compound & case & theory & remark & result \\
\hline
IrCp(CO)2 adsorbed on Ir(211) precovered with 7.7 NH per nm² & slab area 1.82 × 10⁻¹⁴ cm² per cell & optB88-vdW//rev-vdW-DF2 & the same calculation in rev-vdW-DF2 missed its lab check on clean surfaces & ΔE$_{ads}$ (negative for stable adsorption) -2.74 eV \\
α-cristobalite SiO2(101) with 4.9 single silanols per nm² & reaction O-SiH2Me* + O3 → O-SiH2(OOOMe)* (oxidant's insertion; following O-H* + SiH3Me → O-SiH2Me* + H2; the grafted Si is bonded to one O of the surface), 1.63 nm² cell & transition-state theory on ωB97M-V//r²SCAN+rVV10 & not checked against measurements; a lower path may exist; one determinant describes ozone poorly & log10 of the reaction rate per free site in s⁻¹ from the gas at 1 Torr and 100 °C -12.1; log10 of the reaction rate per free site in s⁻¹ from the gas at 1 Torr and 200 °C -9.2; log10 of the reaction rate per free site in s⁻¹ from the gas at 1 Torr and 300 °C -7.3; log10 of the reaction rate per free site in s⁻¹ from the gas at 1 Torr and 400 °C -5.9; log10 of the surface reaction rate constant in s⁻¹, starting from the adsorbed state, at 100 °C -5.2; log10 of the surface reaction rate constant in s⁻¹, starting from the adsorbed state, at 200 °C -1.7 \\